First-principles data

When Zr4Si5Ge3 in Cm is calculated with DFT (r2SCAN), the lattice constant a is 7.466 Å, the b-axis lattice constant is 7.397 Å, the cell parameter along the c axis is 7.754 Å, the mass density is 5.779 g/cm^3, the mean nearest-neighbour distance is 2.612 Å and the lattice angle β of the conventional cell is 103.9 deg.
We ran DFT (r2SCAN) on hexagonal Nb6CuAsP in P-6 (biaxially strained by +2.4% in the (0001) plane) and found that its lattice constant a is 7.166 Å, its cell parameter along the c axis is 3.414 Å, its mass density is 7.948 g/cm^3, its mean nearest-neighbour distance is 2.573 Å, its smallest first-neighbour distance of copper is 2.542 Å and its longest center-to-vertex distance in the Cu coordination polyhedron is 2.542 Å.
When orthorhombic Ag2InSbSe4 in Aem2 is calculated with hybrid DFT (HSE06), the atomic volume is 28.9 Å³/atom.
We ran DFT (r2SCAN) on trigonal Cs2ReF6 (cesium hexafluororhenate(IV)) in P-3m1 (biaxially strained by +0.75% in the (0001) plane) and found that its atomic volume is 19.0 Å³/atom.
We ran BEEF-vdW on NiPb4 in P3121 (on the lattice of NiSn4) and found that its N(E) within ~0.4 eV of E_F is 0.451 states/eV per atom.
When triclinic C16H22Br6F2N2Sn in P-1 is calculated with HSE06+D3, the electron band mass is 2.33 m_e.
When monoclinic Sn9Ge3Si8 in C2 is calculated with DFT (r2SCAN), the lattice constant a is 5.981 Å, the b-axis lattice constant is 29.96 Å, the cell parameter along the c axis is 5.981 Å, the mass density is 4.683 g/cm^3, the mean nearest-neighbour distance is 2.548 Å and the lattice angle β of the conventional cell is 90.22 deg.
When tetragonal BaLaFeTiO6 in I-4 is calculated with DFT-PBEsol (remark: not the ground state), the formation energy is -2.83 eV/atom.
We ran HSEsol on SnGe2C4Si in Aem2 and found that its computed band gap is 2.05 eV.
We ran DFT (r2SCAN) on tetragonal LuB2C2 in P4/mbm and found that its formation energy is -0.53 eV/atom.
We ran DFT (r2SCAN) on hexagonal LiBa2CuP2 in P-6m2 and found that its hole effective mass (harmonic mean over directions) is 0.227 m_e.
We ran hybrid DFT (HSE06) on trigonal NaCuCdS2 in P3m1 (pressurized to 3 GPa) and found that its computed band gap is 1.39 eV.
When tetragonal Ta5Nb3 in P4/mmm is calculated with WC, the N(E) within ~0.2 eV of E_F is 1.478 states/eV per atom.
We ran DFT (r2SCAN) on trigonal ScTi2N3 in P-3m1 (remark: doubtful) and found that its formation energy is -2.04 eV/atom.
We ran vdW-DF-C09 on orthorhombic LaPdInGa2 in Imm2 (+4.5% (100) biaxial strain, out-of-plane dimension fixed) and found that its N(E) within ~0.2 eV of E_F is 0.546 states/eV per atom.
We ran DFT (LDA) on trigonal P2Se3 (diphosphorus triselenide) in P-3m1 and found that its elastic constant C44 is 9.13 GPa and its ν_VRH is 0.291.
When monoclinic V3W2 in C2/m is calculated with DFT (r2SCAN), the N(E) within ~0.2 eV of E_F is 1.043 states/eV per atom, the shear modulus (VRH average) is 59.78 GPa, the Hill-averaged Young's modulus is 165.7 GPa, the ν_VRH is 0.386, the v_L (polycrystal) is 5.151 km/s and the aggregate shear-wave velocity V_S is 2.223 km/s.
When CeAu2Si2 in I4/mmm is calculated with MS2, the net magnetization is 0.20 μ_B/atom.
When cubic MoPt3 in Pm-3m (biaxially strained by -0.75% in the (001) plane) is calculated with SevenNet-0 (machine-learned potential), the atomic volume is 15.7 Å³/atom.
We ran DFT (r2SCAN) on LaGa2 in P6/mmm (+2% uniaxial strain along [1-100]) (remark: without LO-TO splitting) and found that its ω_max(Γ) is 241 1/cm.
We ran hybrid DFT (HSE06) on Ga2Al4AsP5 in P3m1 and found that its computed direct band gap is 2.674 eV and its hole effective mass (harmonic mean over directions) is 0.351 m_e.
When TaCo2Ni in I-4m2 is calculated with HISS, the N(E) within ~0.2 eV of E_F is 0.304 states/eV per atom, the spin polarisation in the vicinity of the Fermi level is -21.77 % and the maximum local spin moment is 2.199 μ_B.
When trigonal Ta2WSiC4 in P3m1 (biaxially strained by +0.75% in the (0001) plane) is calculated with PET-MAD-S 1.6 (machine-learned potential), the E(ε) − E(0) is 1.596 meV/atom and the average in-plane stress (tensile positive) is 2.617 GPa.
When tetragonal MnFe5Ga4 in P4/mmm is calculated with hybrid DFT (HSE06) (remark: doubtful: it relaxed to a cell whose proportions differ from the given one's by over 8%), the N(E) within ~0.2 eV of E_F is 0.222 states/eV per atom, the spin polarisation in the vicinity of the Fermi level is 13.39 % and the maximum local spin moment is 4.092 μ_B.